Calculations on an O atom (bonded to 3 In and 1 Ga; 2.91 Å from the defect) at an O vacancy (charge 0; the missing O was bonded to 1 In and 2 Ga; nearest metals In at 1.6 Å, Ga at 1.8 Å, Ga at 2.1 Å, In at 2.9 Å and In at 3.6 Å) in In-Ga-Zn oxide (amorphous, 2:3:1 metal atomic ratio) with r²SCAN (remark: such values missed their lab check; a learned potential made the glass) yield a ¹⁷O NMR quadrupolar coupling parameter C_Q of 1.82 MHz and an electric-field-gradient (EFG) asymmetry η of 0.85.
With HSE06 on r²SCAN+rVV10 geometries, we obtain for a bilayer of GaSe-type Ga2SSe (S-Ga-Ga-Se from the bottom) on H-MoTe2 in AbA CbbC stacking (sites lettered from the bottom, anions in capitals, strained to a common lattice) (remark: not checked against measurements) a valence band edge E$_{v}$(K) relative to the vacuum above the top surface of -5.033 eV, a layer-projected weight of the valence band maximum (VBM) on layer 1 from the bottom of 100 %, a layer-projected weight of the valence band maximum (VBM) on layer 2 from the bottom of 0.00 %, a CBM energy at the K point referenced to the top-surface vacuum level of -3.698 eV, a share of the CBM partial charge density in layer 1 from the bottom of 100 % and a share of the CBM partial charge density in layer 2 from the bottom of 0.00 %.
With G0W0 from r²SCAN + r²SCAN+rVV10 relaxation energies, we obtain for the Ti interstitial (Ti$_\text{i}$) in cristobalite-like germanium diselenide (space group I$\bar{4}$2d) (remark: a lower state may be missing; less sure for a partly filled d or f shell; a charge may not be stable; not converged with the cell's size; not checked against measurements) a trap level E$_{t}$ − E$_{v}$ (2-/3-) of 2.52 eV.
Calculations on HfCp(NMe2)3 adsorbed on bare GaN(10-10) (coverage 0.55 per nm², intact) with r²SCAN+rVV10 (remark: partly dissociated, with a bond stretched by over 18%; at best metastable, as a reacted form is lower in r2SCAN+rVV10) yield an E$_{def}$(surface) of 0.94 eV, a ΔE$_{def}$ of the adsorbate of 4.02 eV, an interaction energy of adsorbate and substrate frozen in their adsorbed geometries of -8.61 eV and an E$_{ads}$,nl (nonlocal dispersion part of the adsorption energy) of -1.08 eV.